DFT results

gaseous CoHF⁻, anion of: fluorohydridocobalt; ωB97M-V//ωB97X-D3(BJ); ground-state spin multiplicity 3